Computed values

formula & symmetry & method & result \\
\hline
Br1 I1 Li2 & P3m1, trigonal & HSE06 hybrid DFT & theoretical minimum direct band gap 5.17 eV; theoretical band-gap energy (incl. SOC) 4.80 eV; theoretical lowest direct energy gap with spin–orbit effects 4.80 eV \\
Mn2 Pa1 Se6 Tl3 & C2/m, monoclinic & r2SCAN+rVV10 & electron band mass 8.50 m_0 \\
Cu5 Ga1 Zn4 & P4/mmm, tetragonal & r2SCAN meta-GGA & stiffness coefficient c11 138 GPa; stiffness coefficient c12 129 GPa; stiffness coefficient c13 130 GPa; stiffness coefficient c33 138 GPa; stiffness coefficient c44 89.0 GPa; stiffness coefficient c66 92.4 GPa \\
IrCuGa2 & Cmme & r2SCAN meta-GGA & average Bader volume of Ir 19.3 Å³; average Bader volume of Cu 12.0 Å³; average Bader volume of Ga 11.5 Å³ \\